Simulation summary

Compound, Symmetry, System, Theory, Mean radial displacement of the defect's first coordination shell (positive outward) [Å], Maximum atomic displacement in the host lattice [Å]
Pb4Sn3S6Se, "Cm, No. 8", "neutral vacancy on the Pb sublattice (VPb) (site 4 of 4), 42-atom cell", DFT-r2SCAN, 0.152, 0.266